Calculated properties

Task: estimate the r2SCAN+U result for Rb2BaPuF8 (space group I-4m2).
Answer: μ_Pu 3.60 μ_B

Q: What does r²SCAN give for Fe5Co (space group Cmmm)?
A: The μ_Co is 1.92 μ_B.

Q: What does r²SCAN give for cubic Ba12Pd6In (space group Im-3)?
A: The μ_Ba is 0.04 μ_B and the μ_In is 0.22 μ_B.

Task: estimate the r2SCAN+U result for Cu3Ni2RhO6 (space group C2/m).
Answer: μ_Ni 1.56 μ_B and μ_Rh -0.42 μ_B

Q: What does r²SCAN give for tetragonal FeCoAlGe (space group P4mm)?
A: The μ_Fe is -0.21 μ_B and the μ_Co is 0.67 μ_B.

Task: estimate the r²SCAN result for Pd5Au (space group C2/m).
Answer: μ_Au 0.06 μ_B

Task: estimate the r²SCAN result for rhombohedral Li7TcO6 (space group R3).
Answer: μ_Tc 1.08 μ_B

Task: estimate the r²SCAN result for cubic Ti3Zn2N (space group P4132).
Answer: μ_Ti 0.46 μ_B and μ_N -0.06 μ_B